SevenNet-l3i5 (machine-learned potential) gives rutile (titanium(IV) oxide) a ΔE vs. anatase of 31.25 meV atom⁻¹.

r²SCAN predicts that fluorite-type silicon(IV) oxide (remark: doubtful: it includes the strain energy of another functional's geometry) has a ΔE vs. anatase of 1098 meV atom⁻¹.